Calculated properties

* CuGaAsCl (R3m): PBE+D3(BJ) volume per atom 23.3 Å^3/atom
* half-Heusler TiPtSn (F4̄3m, no. 216), (001) in-plane biaxial strain of -1.5%: r²SCAN computed electronic band gap 0.93 eV
* cesium metavanadate (Pbcm, no. 57): r²SCAN maximum site-projected spin moment 0.000 μB
* TaW3S4Se4 (P3m1), -1.5% uniaxial strain along [1-100], other dimensions held: PBE+D3(BJ) density of states within about 0.4 eV of the Fermi energy 0.197 states/eV per atom, strain energy per atom 2.941 meV/atom, axial stress under uniaxial loading (tensile positive) -3.354 GPa
* Ga4Te2SeS (Cm): SCAN computed smallest valence-to-conduction band gap at the same k-point 0.719 eV
* K₂NaAsCl₆ (Fm3̄m, no. 225): r²SCAN harmonic mean of the directional hole effective masses 2.296 m_e
* ScLa₂InO₆ (R3, no. 146): GGA-PBE heat of formation -3.01 eV atom⁻¹
* Sn₃Ge₃Si₂ (Pmm2, no. 25), uniaxial strain ∥ [010]: +2%: GFN1-xTB (tight binding) strain energy per atom 2.277 meV/atom, axial stress under uniaxial loading (tensile positive) 1.361 GPa